- CuAg2SbO4 (Cmmm, No. 65): r2SCAN+rVV10 volume per atom 14.1 A^3/atom
- Cs7KTl4Mn4Br12Cl12 (Cm): HSE mean altermagnetic spin-splitting energy calculated with the HSE06 hybrid functional 0.079 eV
- Nb2V5Cu3 (Amm2): r²SCAN crystal density 7.54 g/cm3, E_compound − E_competing phases 65 meV per atom, cohesive energy 4.76 eV atom⁻¹, DOS at EF 0.84 per eV per atom
- (10-13) MoLa2O6 surface (P-3c1, No. 165): r²SCAN (remark: perhaps lowered by a distortion) γ_surf 0.67 J/m²